DFT results

Within r2SCAN meta-GGA, intermetallic CaPt2 (space group P6_3/mmc, No. 194) (remark: metallic, and in good metals electrons carry most of the heat) is found to have a B/G of 2.74, a compressional wave velocity of 4.12 km/s, a transverse speed of sound of 2.04 km/s, an average acoustic velocity of 2.29 km/s, a Debye characteristic temperature of 257 K and a κL,min of 0.65 W/mK.
BeInAlS4 (beryllium indium aluminum sulfide) (space group I-4, No. 82) was studied in r2SCAN meta-GGA, where its Vzz(S) equals -9.35 ×10²¹ V/m², its asymmetry parameter of the electric field gradient at S equals 0.61, its absolute value of the nuclear quadrupole coupling constant of sulfur equals 15.7 MHz and its highest zero-field quadrupole resonance frequency of the S nuclei equals 8.31 MHz.
Within r²SCAN+rVV10, YSc2Te (space group Cmcm) (remark: metallic, and in good metals electrons carry most of the heat) is found to have a B/G of 1.61, a compressional wave velocity of 4.98 km/s, a transverse speed of sound of 2.90 km/s, an average acoustic velocity of 3.22 km/s, a Debye characteristic temperature of 326 K and a κL,min of 0.70 W/mK.
Within HSE06 hybrid DFT, CaAgO2 (calcium silver oxide) (space group Pmma, No. 51) is found to have a calculated band gap of 0.00 eV.